First-principles data

rev-vdW-DF2 gives SiFCH3 on Si-terminated HfSi(210) (b < c < a setting) a net Bader charge on the adsorbate of -0.44 e, a work function change on adsorption (one adsorbate per 1.07 nm²) of -0.23 eV and a highest harmonic wavenumber of the adsorbate of 3033 cm-1.

r2SCAN+rVV10 predicts that ZrCp(NMe2)3 adsorbed on aminated monoclinic HfO2(001), with 3.8 bridging NH2 and 3.8 bridging OH per nm² (coverage 0.95 per nm², intact) (remark: the surface is metastable, as it has a lower form) has a net Bader charge on the adsorbate of 0.01 e and a vacuum level shift on adsorption of -0.15 eV.